aqueous half-reaction [RuO2F2(H2O)2] + 2 H⁺ + 2 e⁻ ⇌ [RuF2(OH)2(H2O)2]
functional: ωB97M-V/SMD//B3LYP-D4 with 12 explicit outer waters
remark: the method's mean absolute error on like measurements is 0.19 V
E°_red (vs. SHE): 1.57 V

an isolated pair of neutral Sn and La atoms, lowest electronic state found, the interaction energy over the bare nuclei's repulsion
functional: scalar-relativistic r²SCAN
remark: not checked against measurements
screening function φ(0.35 Å): 0.0859
screening function φ(0.4 Å): 0.0685
screening function φ(0.45 Å): 0.0551
screening function φ(0.5 Å): 0.0449
screening function φ(0.6 Å): 0.0297
screening function φ(0.7 Å): 0.0206